DFT results

Compound & Symmetry & Case & Functional & Remark & Result \\
\hline
Ca2Pd2Bi intermetallic & P4/mbm & (100)-oriented surface, 7.8 Å film & HSE06 hybrid DFT & - & computed bandgap energy 0.00 eV \\
Y4Si3 & I-43d & neutral O interstitial, 28-atom cell, Si-rich & BEEF-vdW & doubtful: it includes the strain energy of another functional's geometry & defect formation energy -3.59 eV \\
tantalum tungsten molybdenum carbide Ta2WMoC4 & P3m1 & (11-20)-oriented surface, 5.9 Å film & r2SCAN+SOC & - & density of electronic states g(E) within roughly 0.2 eV on either side of the Fermi level 0.572 states/eV per atom \\
scandium zirconium phosphide Sc5ZrP6 & C2/m & (010)-oriented surface, 11.1 Å film & DFT (PBEsol) & - & work function φ 4.01 eV \\
rock-salt strontium oxide & - & As substitutional on O, 1 in 16 & PBEsol+D3(BJ) & - & maximum local spin moment 0.515 μB \\
Zn3V2O8 & Cmce & W substituting for Zn (site 2 of 2), 1 in 6 & r2SCAN meta-GGA & - & total spin magnetic moment of the cell 4 μB \\
hexagonal cadmium selenide & - & W substitutional on Cd, 1 in 18 & DFT (PBEsol) & doubtful: the moment doesn't fit the electron count, so bands are partly filled on this k-mesh & total spin magnetic moment of the cell 1 μB; maximum local spin moment 0.591 μB \\
Ir2Cu2SO5 & Cm & - & DFT (PBEsol) & - & formation energy -0.58 eV atom⁻¹ \\
rubidium calcium antimonide RbCaSb & P4/nmm & (100)-oriented surface, 8.0 Å film & HSE06 hybrid DFT & - & electron affinity 2.53 eV \\
LaPtGa3 intermetallic & I4mm & (100)-oriented surface, 10.8 Å film & DFT (PBEsol) & - & E_surf 1.27 J/m² \\
La12AgAl3 intermetallic & P4/mmm & - & HSE06 hybrid DFT & - & density of electronic states g(E) within roughly 0.4 eV on either side of the Fermi level 1.000 states/eV per atom \\
NbIr5Ga4 & P4/mmm & (110) surface, 8.3 Å film & r2SCAN meta-GGA & - & work function φ 4.91 eV \\
dicalcium cuprate (Ca2CuO3) & Immm & Cd substitutional on Ca, 1 in 10 & DFT (PBEsol) & - & ΔE_sub 4.29 eV \\
Sr5Ca2 intermetallic & C2/m & - & r2SCAN meta-GGA & - & density of electronic states g(E) within roughly 0.2 eV on either side of the Fermi level 1.247 states/eV per atom \\
HfCuGeSi & P4/nmm & (101)-oriented surface, 10.3 Å film & HSE06 hybrid DFT & - & density of electronic states g(E) within roughly 0.2 eV on either side of the Fermi level 0.259 states/eV per atom \\
LiAlSi2O6 & C222 & neutral O vacancy (3-fold site), 40-atom cell, from the pure elements & GAM & doubtful: it includes the strain energy of another functional's geometry & defect formation energy 5.64 eV \\